Calculated properties

With DD-RSH-CAM, we obtain for a neutral S vacancy in Zr3SSe5 in P3m1 (36-atom cell) (remark: doubtful: the moment doesn't fit the electron count, so bands are partly filled on this k-mesh) a theoretical maximum gap around the Fermi energy of 0.241 eV, a theoretical E_LUMO − E_HOMO of 0.000 eV, a net spin magnetisation per cell of 1.5 μ_B and a largest local spin magnetic moment μ_spin of 0.191 μ_B.
Calculations on a Pd5Ag2(001) slab in C2/c (film 3.6 angstroms in thickness) with rev-vdW-DF2 (remark: doubtful) yield an electron work function of 4.9 eV.
With LDA, we obtain for a neutral aluminum-on-gold antisite defect in Sr2AuAl in R3m (calculated in a cell of 52 atoms) a DOS within ~0.4 eV of EF of 0.767 states/eV per atom.
With PBEsol, we obtain for IrPtSi4 in Fddd a DOS within ~0.4 eV of EF of 0.213 states/eV per atom.
Calculations on the (010) surface of Na3ErCl6 in P21/c (3.6 Å film) with HSE06 yield an IP of 7.5 eV.
With r2SCAN+SOC, we obtain for substitutional lithium on the zinc site in PdCuZnAl in P4mm (1 of 8 replaced) an energy of substitution of -0.2 eV.
Calculations on a ZrCo4P2(001) slab in P42/mnm (film 8.7 angstroms in thickness) with PBEsol (remark: doubtful) yield a net spin moment of 0.4 μB/atom.
Calculations on a neutral zirconium vacancy in ZrIrCuAl in F-43m (32-atom cell, chemical potentials of the pure elements) with PBEsol yield a formation energy of 1.1 eV.